DFT results

Crystal  Space group  Case  Method  Remark  Result
Al3Ti  I4/mmm, tetragonal  suspended 0.75 nm diameter [001]-oriented nanowire, D0₂₂ structure, 24 atoms per repeat, Al18Ti6  DFT (r2SCAN)  -  bond deficit of the ideal cut normalised to the bulk bond count (r_cut = 3.24 Å) 36 %; fraction of atoms with CN < CN_bulk in the ideal bulk-truncated structure 100 %
IrSi  Pnma, orthorhombic  vacancy-mediated magnesium diffusion, Si-substitutional, in a pair with V_Si, axes chosen so that c > a > b  optB86b-vdW on r²SCAN geometries  the same calculation in r2SCAN missed its lab check; an upper bound  Ea for diffusion at constant cv 0.96 eV